Computed values

| Crystal | Space group | System | Theory | Remark | Result |
|---|---|---|---|---|---|
| orthorhombic Al2 Cu2 Pt3 Ru1 | Fmmm | - | BEEF-vdW | - | density of states within about 0.4 eV of the Fermi level 0.497 states/eV per atom |
| rhombohedral Co9 Mo1 Ti2 | R3m | neutral Co vacancy (site 2 of 3), 36-atom supercell | DFT-LDA | - | density of states within about 0.4 eV of the Fermi level 1.374 states/eV per atom; spin polarisation near the Fermi level -5.47 %; net spin moment of the cell 2.588 μB; largest spin moment on one atom 0.364 μB |
| tetragonal Mo1 Ni1 P2 Sr1 | I-4m2 | - | HSEsol | - | density of states within about 0.4 eV of the Fermi level 0.355 states/eV per atom |
| tetragonal Nb5 Te4 | I4/m | Cd incorporated on the Nb sublattice (12-fold site), site fraction 1/15 | HSE06 hybrid DFT | - | density of states within about 0.4 eV of the Fermi level 0.510 states/eV per atom |
| orthorhombic Al4 Cu2 Ir1 | Cmmm | neutral Cu vacancy, 28-atom supercell | HSEsol | - | density of states within about 0.4 eV of the Fermi level 0.205 states/eV per atom |
| orthorhombic Co1 Si2 Ta2 | Immm | - | HSE06 hybrid DFT | - | density of states within about 0.4 eV of the Fermi level 0.407 states/eV per atom; shear modulus (Hill average) 151.3 GPa; Young's modulus (Hill average) 376.4 GPa; Poisson's ratio (Hill average) 0.244; longitudinal speed of sound in a polycrystal 6.226 km/s; transverse speed of sound in a polycrystal 3.623 km/s |
| Ti6Rh7Al16 | Fm-3m | - | r2SCAN+rVV10+SOC | - | density of states within about 0.4 eV of the Fermi level 0.533 states/eV per atom |
| cubic Au1 Bi1 Sr1 | F-43m | neutral antisite Bi on the Au sublattice, 24-atom supercell | AM05 | - | density of states within about 0.4 eV of the Fermi level 0.329 states/eV per atom |
| rhombohedral As1 I1 Pb2 | R3m | P incorporated on the As sublattice, site fraction 1/7 | HSE06 hybrid DFT | - | density of states within about 0.4 eV of the Fermi level 0.055 states/eV per atom |
| rhombohedral Ir1 Mg4 Rh3 | R-3m | Al incorporated on the Mg sublattice (next to 3 Ir and 5 Rh), site fraction 1/16 | r2SCAN+rVV10 | - | density of states within about 0.4 eV of the Fermi level 0.655 states/eV per atom |
| rhombohedral Rh3 Ta1 | R-3m | - | DFT (PBEsol) | - | density of states within about 0.4 eV of the Fermi level 0.647 states/eV per atom |
| triclinic Ca2 Ga1 Pt2 | P-1 | - | r2SCAN+SOC | - | density of states within about 0.4 eV of the Fermi level 0.330 states/eV per atom |
| monoclinic ordered Zr0.75Ti0.25MoGe | Pm | - | DFT (PBEsol) | - | density of states within about 0.4 eV of the Fermi level 0.506 states/eV per atom; energy of mixing from ZrMoGe and TiMoGe in the Pnma structure 8.860 meV/atom |
| tetragonal Ag1 La2 Sr1 | P4mm | Y incorporated on the Sr sublattice, site fraction 1/8 | DFT (PBEsol) | - | density of states within about 0.4 eV of the Fermi level 1.185 states/eV per atom |
| monoclinic Ag1 Mo9 Pt2 | P2/m | neutral antisite Ag on the Pt sublattice, 24-atom supercell | r2SCAN+D3(BJ) | - | density of states within about 0.4 eV of the Fermi level 0.694 states/eV per atom |
| Cd7ZnO8 | P4/mmm | - | optPBE-vdW | doubtful: the average over energy may be far from the value at the Fermi level itself, and can even change the other way | density of states within about 0.4 eV of the Fermi level 0.212 states/eV per atom |
| hexagonal Ca1 Pd6 Y1 | P-6m2 | neutral interstitial H atom, 24-atom supercell | HSE06 hybrid DFT | - | density of states within about 0.4 eV of the Fermi level 0.256 states/eV per atom |
| tetragonal Ga1 Pd1 Ru1 Zr1 | I-4m2 | neutral antisite Ru on the Ga sublattice, 32-atom supercell | r2SCAN-L | - | density of states within about 0.4 eV of the Fermi level 0.428 states/eV per atom |
| tetragonal ordered W0.5Mo0.5Rh | I4/mmm | neutral Rh vacancy, 32-atom supercell | r2SCAN+rVV10 | - | density of states within about 0.4 eV of the Fermi level 0.641 states/eV per atom |
| hexagonal Cu1 Sr1 Zn1 | P-62m | - | WC | - | density of states within about 0.4 eV of the Fermi level 0.579 states/eV per atom |
| cubic Al1 Ce3 N1 | Pm-3m | Pb incorporated on the Al sublattice, site fraction 1/7 | r2SCAN meta-GGA | - | density of states within about 0.4 eV of the Fermi level 1.433 states/eV per atom; spin polarisation near the Fermi level 55.68 %; net spin moment of the cell 20.01 μB; largest spin moment on one atom 0.820 μB |
| tetragonal Bi1 In1 O2 Sc1 | I4mm | - | r2SCAN meta-GGA | - | density of states within about 0.4 eV of the Fermi level 0.194 states/eV per atom; energy of mixing from Sc2BiO2 and In2BiO2 in the I4/mmm structure 4.471 meV/atom |
| cubic Al1 Ni1 Ru1 Ti1 | F-43m | neutral antisite Al on the Ni sublattice, 32-atom supercell | HSE06 hybrid DFT | - | density of states within about 0.4 eV of the Fermi level 0.514 states/eV per atom |
| tetragonal N2 Y1 Zr1 | P4/mmm | - | DFT (PBEsol) | - | density of states within about 0.4 eV of the Fermi level 0.235 states/eV per atom |